Computed values

| formula | symmetry | method | result |
|---|---|---|---|
| TiFe12 | I4/mmm, tetragonal | r2SCAN | plasma frequency 4.04 eV; rms Fermi velocity 3.86 ×10⁵ m/s; resistivity times mean free path 15.2 ×10⁻¹⁶ Ω m²; lowest plasma frequency 3.94 eV; highest plasma frequency 4.21 eV; resistivity times mean free path along best axis 12.8 ×10⁻¹⁶ Ω m² |
| Cs2Pd3Te4 | Fmmm | r²SCAN+rVV10 | field gradient Vzz (Cs) 6.20 ×10²¹ V/m²; field gradient's asymmetry (Cs) 0.67; quadrupole coupling size (Cs) 0.514 MHz; highest NQR line (Cs) 0.105 MHz; field gradient Vzz (Te) 1.22 ×10²¹ V/m²; field gradient's asymmetry (Te) 0.80 |
| YPtAl3 | P2_1/m, monoclinic | r2SCAN | states at Fermi level with spin-orbit coupling 0.36 per eV per atom; cohesive energy with spin-orbit coupling 4.87 eV/atom |
| LiNb10O18 | P2_1/c, monoclinic | r2SCAN | formation energy -2.66 eV/atom |
| ScIrGe | Pnma, orthorhombic | r2SCAN | nearest neighbours (Ir–Ge) 2.49 Å; nearest neighbours (Sc–Ge) 2.83 Å |
| Ba6Bi2SbP | P21/c | r²SCAN+rVV10 shifted to the HSE06 gap | calculated onset above band gap 0.14 eV; onset of direct absorption at 10 per μm 1.84 eV; direct absorption at 589 nm 25 per μm; efficiency of an ideal solar cell 0.5 μm thick by direct absorption 28.7 % |
| NaZnP | P4/nmm, tetragonal | r2SCAN | electrons per atom (filled shells, Zn 3d) 10; band centre from the valence band top (filled shells, Zn 3d) -7.35 eV; electrons per atom (filled shells, P 3p) 4.7; band centre from the valence band top (filled shells, P 3p) -2.58 eV |
| Sc4O5 | I4/m, tetragonal | r2SCAN | wavelength (dip in reflectance) 410 nm; reflectance (dip in reflectance) 2 % |
| La6GaSn | P4/mmm, tetragonal | r2SCAN | magnetic moment 0.14 μB/atom |
| V2Ni4Pt3 | P-1 | r2SCAN | calculated band gap with spin-orbit coupling 0.00 eV |
| Ba3Fe2RhO9 | P6_3mc, hexagonal | r²SCAN+U shifted to the HSE06 gap | refractive index at 589 nm (across c) 3.08; refractive index at 589 nm (along c) 2.72 |
| La3ScSn12 | P4/mmm, tetragonal | r2SCAN | states at Fermi level with spin-orbit coupling 0.64 per eV per atom |
| NaLiThS3 | P2_1/m, monoclinic | r²SCAN shifted to the HSE06 gap | onset of direct absorption at 1 per μm 3.62 eV; calculated onset above band gap 0.35 eV; onset of direct absorption at 10 per μm 4.06 eV; direct absorption at 589 nm 0.00 per μm; efficiency of an ideal solar cell 0.5 μm thick by direct absorption 0.8 % |
| Co2Pt2O7 | Fd-3m, cubic | r²SCAN+U | absorption of a small sphere in water (400 to 700 nm) 6.5 μm²/μm³; absorption of a small sphere in water (700 to 1350 nm) 15 μm²/μm³ |
| AgPbF4 | I4/mcm, tetragonal | r2SCAN | bulk modulus 67 GPa |
| Cs2TlHg2F7 | I4/mmm, tetragonal | r2SCAN | calculated least direct gap 3.57 eV; calculated band gap with spin-orbit coupling 2.22 eV |